We ran DFT-PBEsol on the band of the O-H stretch of weakly hydrogen-bonded OH bonded to Si (the lower in wavenumber of 2 such; 4 modes per cell) at the reacting site after the step O-MoOCl3* + NH3 → O-MoOCl2(NH2)* + HCl (earlier: MoOCl4 binds at O-H and loses Cl as HCl) on hydroxylated (101) face of α-cristobalite SiO$_2$ with 4.9 OH nm⁻² present as single silanols (1.6 nm² per periodic cell) (remark: not checked against measurements; the product may have lower forms; rough, from few k-points) and found that its I$_{IR}$ per cell (in-plane, x + y) is 1700 km/mol.